{"compound": "FeTa4P(001)", "space_group": "P4/mcc, no. 124", "system": "top layer half a layer of FeP, then 4 Ta", "method": "r²SCAN", "local magnetic moment of the topmost Fe atoms [μB]": 2.57}
{"compound": "CrLaO3(211)", "space_group": "Pm-3m, no. 221", "system": "top layer half a layer of O, then LaCrO", "method": "r²SCAN+U", "local magnetic moment of the topmost Cr atoms [μB]": 2.10}
{"compound": "alpha-PtTi(101)", "system": "top layer Ti, then Pt", "method": "r²SCAN", "local magnetic moment of the topmost Ti atoms [μB]": 1.09}
{"compound": "Li2NbF6", "space_group": "P-31m", "system": "(10-11) surface, ending in F over F and Li", "method": "r²SCAN", "local magnetic moment of the topmost Nb atoms [μB]": 0.43}
{"compound": "CoNi8", "space_group": "I4/mmm", "system": "(301) surface, ending in CoNi8 over CoNi8", "method": "r²SCAN", "local magnetic moment of the topmost Ni atoms [μB]": 0.85, "local magnetic moment of the topmost Co atoms [μB]": 2.06}
{"compound": "NiLa2Ba2Te2O12(0001)", "space_group": "R-3, no. 148", "system": "top layer Ba, then 3 O", "method": "r²SCAN+U", "local magnetic moment of the topmost Ni atoms [μB]": 1.71}
{"compound": "double perovskite OsYSr2O6(10-1)", "system": "top layer O, then O and O", "method": "r²SCAN", "local magnetic moment of the topmost Os atoms [μB]": 1.15}
{"compound": "CrBaF5(110)", "space_group": "P212121, no. 19", "system": "top layer half a layer of F, then half a layer of F and F", "method": "r²SCAN+U", "local magnetic moment of the topmost Cr atoms [μB]": 2.33}
{"compound": "RuAlSr4O8(101)", "space_group": "Cmmm, no. 65", "system": "top layer RuAlSr4O8, then RuAlSr4O8", "method": "r²SCAN", "local magnetic moment of the topmost Ru atoms [μB]": 1.35}
{"compound": "PtMn2Ba3O9(01-12)", "space_group": "R-3m, no. 166", "system": "top layer half a layer of O, then Ba", "method": "r²SCAN+U", "local magnetic moment of the topmost Mn atoms [μB]": 2.40}
{"compound": "Ru3LuO9(100)", "space_group": "P21/m, no. 11", "system": "top layer 2 O (out of 3 O), then 2 Ru, O, O (out of 3 O) and 2 O", "method": "r²SCAN", "local magnetic moment of the topmost Ru atoms [μB]": 0.00}
{"compound": "MnCs3F7(100)", "space_group": "P4/mbm, no. 127", "system": "top layer Cs, then F", "method": "r²SCAN+U", "local magnetic moment of the topmost Mn atoms [μB]": 2.49}
{"compound": "AuFe2MnN(101)", "space_group": "P4/mmm, no. 123", "system": "top layer half a layer of MnFe, then FeAuN", "method": "r²SCAN", "local magnetic moment of the topmost Mn atoms [μB]": 3.64, "local magnetic moment of the topmost Fe atoms [μB]": 2.88}
{"compound": "LaVP2O8(100)", "space_group": "C2, no. 5", "system": "top layer O, then O", "method": "r²SCAN+U", "local magnetic moment of the topmost V atoms [μB]": 1.50}
{"compound": "V3ZnO8(110)", "space_group": "Iba2, no. 45", "system": "top layer O, then O and 2 O", "method": "r²SCAN+U", "local magnetic moment of the topmost V atoms [μB]": 0.03}
{"compound": "SnMnCa(101)", "space_group": "P4/nmm, no. 129", "system": "top layer Ca, then Mn", "method": "r²SCAN", "local magnetic moment of the topmost Mn atoms [μB]": 4.23}